Computed values

Q: What does DFT-PBEsol give for MgCdHg2Te4 in I-42m, #121 (remark: doubtful: two programs disagree under PBEsol)?
A: The average κ_L at 300 K is 1.295 W/m·K, the 300 K lattice thermal conductivity (LTC) transverse to the c axis is 1.394 W/m·K, the κ_ph ∥ c at 300 K is 1.099 W/m·K and the average lattice thermal conductivity of the isotopically pure crystal at 300 K is 1.301 W/m·K.